First-principles data

| compound | system | functional | remark | result |
|---|---|---|---|---|
| asymmetric 48.9° grain boundary (1 -4 0)/(-10 -2 7) (Σ51) in fcc Ir | - | PBEsol + Landauer transport | the same calculation in r2SCAN missed its lab check; a form of nearly equal energy has another resistance | resistance-area product 0.685 fΩ m²; mean electron reflectivity seen from the (1 -4 0) grain 58.4 %; mean electron reflectivity seen from the (-10 -2 7) grain 58.2 %; area-normalized Landauer conductance 0.8520 ×10¹⁵ S/m² |
| Σ19 (331)[1-10] symmetric tilt grain boundary in rock-salt HfN | - | LAK + Landauer transport | the same calculation in r2SCAN missed its lab check on pure metals' clean boundaries | resistance-area product 1.25 fΩ m²; 1 − T̄ (T̄ = mean electron transmission probability) 59.0 %; area-normalized Landauer conductance 0.4723 ×10¹⁵ S/m² |
| interface between fcc Al(111) and CsCl-type IrAl(110) | bottom → top, 13:7 surface cells, ε_max = 1.1%, close-packed rows ∥ | PBEsol with spin–orbit coupling + Landauer transport | the same calculation in r2SCAN missed its lab check on sharp joins of pure metals; an idealized interface | resistance-area product 3.65 fΩ m²; ⟨R⟩ for electrons impinging from the bottom Al lead 88.2 %; ⟨R⟩ from the top IrAl side 40.1 %; area-normalized Landauer conductance 0.1756 ×10¹⁵ S/m² |
| (110)-oriented bcc Mo/CsCl-type IrAl heterojunction | bottom → top, 4:2 surface cells, ε_max = 2.6%, close-packed rows ∥ | PBEsol + Landauer transport | the same calculation in r2SCAN missed its lab check on sharp joins of pure metals; an idealized interface | resistance-area product 6.91 fΩ m²; ⟨R⟩ for electrons impinging from the bottom Mo lead 91.0 %; ⟨R⟩ from the top IrAl side 65.3 %; area-normalized Landauer conductance 0.1132 ×10¹⁵ S/m² |
| the Σ3 (110) twist grain boundary in fcc Ag | - | LAK + Landauer transport | the same calculation in r2SCAN missed its lab check; a lower structure may exist | resistance-area product 0.260 fΩ m²; 1 − T̄ (T̄ = mean electron transmission probability) 19.1 %; area-normalized Landauer conductance 0.7338 ×10¹⁵ S/m² |
| bcc Mo(110) / 7.2 F atoms per nm² / hcp Ru(0001) junction | stack order bottom → top, 14:15 coincidence-lattice match, strained by at most 1.4%, twist angle 11° between consecutive crystals' close-packed rows | PBEsol + Landauer transport | the same calculation in r2SCAN missed its lab check on sharp joins of pure metals; an idealized interface | resistance-area product 1.09 fΩ m²; ⟨R⟩ for electrons impinging from the bottom Mo lead 54.5 %; mean electron reflectivity seen from the upper Ru 66.5 %; area-normalized Landauer conductance 0.5547 ×10¹⁵ S/m² |
| asymmetric 44.4° grain boundary (1 -11 5)/(-1 -1 1) (Σ21) in CsCl-type NiAl | - | LAK + Landauer transport | the same calculation in r2SCAN missed its lab check on pure metals' clean boundaries | resistance-area product 0.785 fΩ m²; mean electron reflectivity seen from the (1 -11 5) grain 43.3 %; mean electron reflectivity seen from the (-1 -1 1) grain 46.9 %; area-normalized Landauer conductance 0.5743 ×10¹⁵ S/m² |
| 52.2°-misoriented bicrystal of CsCl-type IrAl with Al replaced by Ir at the asymmetric Σ75 (3 -4 0)/(2 -11 10) interface | antisite coverage 2.98 atoms/nm², most stable arrangement identified | LAK + Landauer transport | the same calculation in r2SCAN missed its lab check on pure metals' clean boundaries; may not be converged | resistance-area product 10.4 fΩ m²; 1 − T̄ (T̄ = mean electron transmission probability) 74.5 %; area-normalized Landauer conductance 0.07181 ×10¹⁵ S/m² |